First-principles data

Crystal, Space group, Case, Functional, Remark, Result
amorphous Al2O3 with 7.2 OH per nm², -, "surface O atom (bonded to H and Al, and to In of the adsorbate; 0.1 Å below the adsorbate-free surface's top heavy atom) beside reacted InMe3 (split into C2H6In (on O) and CH3 (on Al)), coverage 0.90 per nm²", HSE06 ΔSCF on r2SCAN+rVV10 geometries, "its lab check passed, but had no case like this; one small patch, and a learned potential made the glass; the surface is metastable, as it has a lower form; other products may be lower", "core-level O 1s binding energy (from the vacuum level of the adsorbate-free surface, calibrated to one measured line) 537.42 eV; core-level O 1s binding-energy shift (relative to the substrate's own line) 1.43 eV"
alpha-Ga₂O₃, -, "molybdenum replacing gallium, direction-averaged, q = +3, n_def = 1e20 cm⁻³, carrier-phonon scattering not included", HSE06 (partly with r2SCAN force constants) + T-matrix and Boltzmann transport, the same calculation in r2SCAN missed its lab check on dopants that give free carriers; the defect's scattering is probably a little low; the change in the bonds probably reaches beyond the atoms calculated, lattice thermal conductivity at 300 K (with only the defect's force-constant change) 12.4 W/(m K)
amorphous SiO₂ with 4.1 OH/nm², -, "band of the O-H stretch of hydrogen-bonded OH bonded to Si (the highest in wavenumber of 3 such; one mode per cell) at the reacting site before the step O-H* + HfCl4 → O-HfCl3* + HCl, slab model with a cell area of 1.5 nm²", r2SCAN+rVV10, "not checked against measurements; one small patch, and a learned potential made the glass", "infrared intensity (per cell, field normal to the surface) 7.7 km/mol"
capture of a free electron by vapor-phase InCl₂(NiPr₂) with dissociation to InCl₂⁻ + NiPr₂, -, -, B2GP-PLYP-D3(BJ)//ωB97X-D3(BJ), not checked against measurements, thermochemical threshold energy at 0 K -0.84 eV
fluorine-passivated Si(100)-2×1 surface with one fluorine atom on each dimer atom, -, "etch step (*Ge)(*Si)SiF2 + HF(g) → (*Ge)SiF3 + *SiH (HF breaking the Si-Si back bond; once the site has reacted with 1 F2; Ge in place of one of the site's Si neighbours), lateral cell size: 1.18 nm²", transition-state theory on HSE06-D3(BJ)//r2SCAN+rVV10 with a CCSD(T) cluster correction, r2SCAN+rVV10 missed its lab check on barriers, "log10 of the rate of crossing the barrier in s⁻¹ (from the gas at 1 Torr, per free site, 25 °C) -21.1; log10 of the rate of crossing the barrier in s⁻¹ (from the gas at 1 Torr, per free site, 250 °C) -10.8; log10 of the rate of crossing the barrier in s⁻¹ (from the gas at 1 Torr, per free site, 600 °C) -5.3; log10 of the rate constant of crossing the barrier in s⁻¹ (from the adsorbed state, 25 °C) -14.9; log10 of the rate constant of crossing the barrier in s⁻¹ (from the adsorbed state, 250 °C) -3.2"
hexagonal La₂O₃, "P-3m1, no. 164", "aluminum replacing lanthanum complexed with fluorine replacing oxygen, lowest-energy configuration for each charge state", HSE, "the supercell may bias an open shell's anisotropy; unreliable, as a carrier is only weakly bound; not checked against measurements", transition level above the valence band top at a hydrostatic volume change of -1.5% (+1/0) 4.718 eV; transition level above the valence band top at a hydrostatic volume change of +1.5% (+1/0) 4.687 eV; transition level above the valence band top at -2% biaxial strain in the (001) plane (+1/0) 4.783 eV; transition level above the valence band top at +2% biaxial strain in the (001) plane (+1/0) 4.537 eV; transition level above the valence band top at -1% strain under uniaxial stress along [100] in the most favourable orientation (+1/0) 4.674 eV; transition level above the valence band top at +1% strain under uniaxial stress along [100] in the most favourable orientation (+1/0) 4.688 eV
Al₃Sc, "Pm-3m, no. 221", (111) coherent twin boundary, LDA on r2SCAN geometries, not checked against measurements, fault energy 90.4 mJ/m²
an N vacancy near the interface of pseudomorphic Al0.25Ga0.75N on GaN(0001), -, "6.2 Å into the GaN from interface 2, the N face, (000-1), of GaN against Al0.25Ga0.75N, at a site bonded to 4 Ga", HSE, one site in one model; this method missed its lab check, effective correlation energy U (charge +2) -0.09 eV; effective correlation energy U (charge +1) 2.70 eV; effective correlation energy U (charge 0) 0.07 eV
body-centered cubic Mo, -, "titanium-vacancy complex, in the most stable geometry along its diffusion pathway", RPBE, a rival form or path lies close; the same calculation in PBEsol missed its lab check, relaxation volume -5.6 Å³
the coincidence interface of Cu(111) with two sheets of graphene, -, "matched at 12:13 surface cells, rotated by 16.1°, graphene strained by -1.5% and -1.5%", rev-vdW-DF2, not checked against measurements; an idealized interface, "work of cleaving inside the Cu, leaving its interfacial layer attached 2.67 J/m²"
CH₃CH(O)CH₂N(CH₂)CH₂ adsorbed on Ni-terminated δ-Ni₂Si(100) (axes b < a < c), -, -, rev-vdW-DF2, -, net Bader charge on the adsorbate -0.82 e; work function change on adsorption (one adsorbate per 1.05 nm²) -1.09 eV; highest harmonic wavenumber of the adsorbate 3061 cm-1
clean Si(001)-(2×1) surface, -, "reaction SiH3CH3(g) → SiH2CH3* + H* (dissociative adsorption; SiH2CH3 goes to the Sb atom and H to the Si atom) at the two atoms of one dimer (bare Si and bare Sb), 2.36 nm² simulation cell", RPBE//r2SCAN+rVV10, r2SCAN+rVV10 missed its lab check on barriers, activation barrier (from the adsorbed state) 0.64 eV; transition-state energy (relative to the separated reactants) 0.75 eV; reverse barrier 1.11 eV; overall barrier (largest rise from any state to a later one) 0.75 eV
amorphous HfO₂ with 6.7 OH/nm², -, "reaction HfCl4 → HfCl3* + Cl* at a full inhibitor layer of butanethiol (bound by BuSH + OH* → C4H9S* + H2O; 3.3 per nm²), 1.19 nm² periodic slab model", r2SCAN+rVV10, not checked against measurements; an unconfirmed saddle; one patch of a glass that a learned potential made, "transition-state energy (relative to the separated reactants) -0.91 eV; activation barrier (from the adsorbed state) 0.59 eV; shift of the transition-state energy by the inhibitor (inhibited less uninhibited surface, each at its best site) 1.36 eV"
interstitial B at the metastable form of the coincidence interface of tetragonal MoSi2(110) with O-terminated α-quartz SiO2(0001), -, "one solute per 1.59 nm² of interface, lattice-matched at 9:7 surface cells with a 19° twist, mismatch strain of 4.4% and 4% taken up by SiO₂", GGA-PBEsol, "the same calculation in r2SCAN missed its lab check; an idealized interface, with no sites tried inside the SiO2; the partner has distorted; the clean interface may be only metastable; the conductor would break within itself first; the fracture surfaces are metastable; the bare oxygen-rich face may have a lower form", Rice-Wang change in the work of separation per solute atom (negative if embrittling) (solute on the MoSi2 fracture surface) -0.25 eV
gas-phase reaction Mg(NEtMe)2 + NH3 → Mg(NH2)(NEtMe) + HNEtMe, -, -, CCSD(T)//PBE0-D3(BJ), not checked against measurements, reaction enthalpy at 298 K -1.2 kJ/mol
tetragonal PbTiO3, P4mm, interstitial F, DD-RSH-CAM, the guest may have taken a host atom's site, "distance from the F atom to its nearest neighbour, Ti (charge +2) 1.84 Å; distance from the F atom to its nearest neighbour, Ti (charge +1) 1.85 Å"